MACE-MPA-0 (machine-learned potential) run on Cu2GeTe4Tl2(110) surface (Fmm2, No. 42), film 4.1 angstroms in thickness (remark: doubtful) finished: specific surface energy = 0.14 J/m²
PBEsol run on GeIrTi(11-20) surface (P-6m2, No. 187), film 4.2 angstroms in thickness finished: specific surface energy = 2.05 J/m²
WC run on O5Ru2(001) surface (C2/m, No. 12), film 9.7 angstroms in thickness finished: specific surface energy = 0.89 J/m²
HSE06 run on AsBiSr3(100) surface (Pmmn, No. 59), film 9.6 angstroms in thickness finished: specific surface energy = 0.68 J/m²
PBEsol run on AsBa2GePt6(10-10) surface (R-3m, No. 166), film 7.7 angstroms in thickness finished: specific surface energy = 1.07 J/m²
EAM (force field) run on Co4Fe5Pd(110) surface (P4/m, No. 83), film 9.0 angstroms in thickness finished: specific surface energy = 2.00 J/m²
PET-MAD-S 1.6 (machine-learned potential) run on Ti3MoN2 (C2/m), (100) surface, 8.5 Å film finished: specific surface energy = 1.96 J/m²
r²SCAN run on Ge6Mo2W(001) surface (Fmmm, No. 69), film 14.0 angstroms in thickness finished: specific surface energy = 1.82 J/m²
PBEsol run on CuRbTe3(001) surface (C2/c, No. 15), film 15.4 angstroms in thickness finished: specific surface energy = 0.27 J/m²
GAM run on Na2PtS2(100) surface (Immm, No. 71), film 10.6 angstroms in thickness finished: specific surface energy = 0.94 J/m²
r2SCAN+rVV10 run on ordered Ba0.5Ca0.5Ni2Ge(11-20) surface (P-6m2, No. 187), film 8.1 angstroms in thickness (remark: doubtful: it includes the strain energy of another functional's geometry) finished: specific surface energy = 1.37 J/m²
EAM (force field) run on MoTi5(001) surface (P-1, No. 2), film 13.2 angstroms in thickness finished: specific surface energy = 1.29 J/m²
r²SCAN run on MgCd4Se5 (I-4), (100) surface, 9.6 Å film finished: specific surface energy = 0.69 J/m²
LDA run on Al5Co4Fe(110) surface (P4/mmm, No. 123), film 8.0 angstroms in thickness (remark: doubtful: it includes the strain energy of another functional's geometry) finished: specific surface energy = 2.71 J/m²
HSEsol run on CuScSrTe3(010) surface (P2_1/m, No. 11), film 6.3 angstroms in thickness (remark: doubtful: it includes the strain energy of another functional's geometry) finished: specific surface energy = 0.69 J/m²
TM run on EuRbS2(11-20) surface (R-3m, No. 166), film 4.1 angstroms in thickness (remark: doubtful: it includes the strain energy of another functional's geometry) finished: specific surface energy = 0.59 J/m²